At the HSE level, HfRu2Si2 in I4/mmm shows a density of states within about 0.2 eV of the Fermi energy of 0.237 states/eV per atom.